Calculated properties

## a shorted capacitor of polar (Pca21) Hf0.5Zr0.5O2 (001) between N-ended TiN(111) electrodes, 8 cation planes thick, ordered alloy, rock-salt TiN strained to fit the film, abrupt single-domain model, polarization counted from cubic fluorite, with 1/2 O added for each outermost cation at its top interface, at the bottom electrode
PBEsol with a finer k-mesh on r²SCAN+rVV10 geometries results
remark: the same calculation in r2SCAN+rVV10 missed its lab check; an electrode reconstructed; includes any change in the interface's bonding
change in electron Schottky barrier height on polarization reversal (P away from minus toward the electrode): -2.00 eV